{"formula": "Nb4InB2P", "sg": "P-6m2, hexagonal", "xc": "optB88-vdW", "average DOS within approximately ±0.2 eV of the Fermi level [states/eV per atom]": 0.255}
{"formula": "NaCu2PSe4", "sg": "I-42m, tetragonal", "xc": "r2SCANh", "calculated band gap Eg [eV]": 1.93}
{"formula": "ScSeCl", "sg": "Pmmn, orthorhombic", "xc": "rVV10", "calculated Eg^dir [eV]": 1.318}
{"formula": "ZrSn2S3Se3", "sg": "P3m1, trigonal", "case": "-0.75% [11-20] uniaxial strain", "xc": "rVV10", "volume per atom [Å3/atom]": 25.0}
{"formula": "In2Ga2PAs3", "sg": "P3m1, trigonal", "case": "external pressure of 6 GPa", "xc": "r²SCAN", "volume per atom [Å3/atom]": 23.1}
{"formula": "K2AuCuTe2", "sg": "C2/m", "xc": "PET-OMat-S+D3(BJ) (machine-learned potential)", "lowest Γ-point phonon frequency excluding acoustic modes (imaginary reported as negative) [cm-1]": 17.52}
{"formula": "Cs6OS2", "sg": "P-3m1, trigonal", "xc": "optPBE-vdW", "formation energy per atom [eV atom⁻¹]": -1.17}
{"formula": "As4Se5", "sg": "P21/m", "xc": "r2SCAN+D3(BJ)", "shortest bond length from As to its first coordination sphere [Å]": 2.387, "maximum first-shell bond length around arsenic [Å]": 2.524}
{"formula": "magnesium cadmium mercury sulfide MgCdHg2S4", "sg": "I-42m, tetragonal", "xc": "r²SCAN", "formation energy per atom [eV atom⁻¹]": -0.73}
{"formula": "niobium molybdenum silicide NbMoSi", "sg": "Fmmm, orthorhombic", "xc": "PET-OMAD-S (machine-learned potential)", "lowest Γ-point phonon frequency excluding acoustic modes (imaginary reported as negative) [cm-1]": 132.7}
{"formula": "Pb3Hg3S4Se2", "sg": "P3m1, trigonal", "xc": "PBEsol+D3", "remark": "doubtful: the gap is so narrow that the bands may be crossed or inverted", "calculated Eg^dir [eV]": 0.118}
{"formula": "alpha-quartz GeO2", "xc": "HSE", "remark": "doubtful: two programs disagree under PBEsol", "mean nearest-neighbour (NN) spacing [Å]": 1.739}
{"formula": "zirconium niobium vanadium nitride ZrNb4VN6", "sg": "R3, rhombohedral", "xc": "PET-OMat-S (machine-learned potential)", "lowest Γ-point phonon frequency excluding acoustic modes (imaginary reported as negative) [cm-1]": 181.3}
{"formula": "intermetallic Ru2IrNi2Al5", "sg": "P4mm, tetragonal", "xc": "r²SCAN", "formation energy per atom [eV atom⁻¹]": -0.78}
{"formula": "cesium palladium iodide CsPdI3", "sg": "C2/m, monoclinic", "xc": "v2-sregTM", "direction-averaged hole mass mh (harmonic mean) [m_0]": 1.779}
{"formula": "ordered Cd0.25Zn0.75O", "sg": "R-3m, rhombohedral", "xc": "GGA-PBEsol", "compression modulus [GPa]": 175}